Computed values

Si(100)-(2×1), with one Cl on each dimer atom, reaction PCl3 → PCl2* + Cl* (opening one of the surface's Si-Si bonds), 1.18 nm² cell / rev-vdW-DF2//r2SCAN+rVV10 (remark: r2SCAN+rVV10 missed its lab check on barriers) / surface reaction barrier starting from the adsorbed state 2.24 eV / transition-state energy referenced to the reactants at infinite separation 1.97 eV
hydroxylated α-cristobalite SiO₂(101) (4.9 OH/nm², single silanols), etch step (*O)3SiF + HCOOH(g) → (*O)2SiF(OCHO) + *OH (HCOOH breaking the Si-O back bond), periodic slab with a lateral area of 1.63 nm² / r2SCAN+rVV10 (remark: this method missed its lab check on barriers) / E_act (adsorbed reactants → TS) 1.38 eV / ΔE‡ measured from the separated reactants 0.67 eV / Ea (reverse) 0.12 eV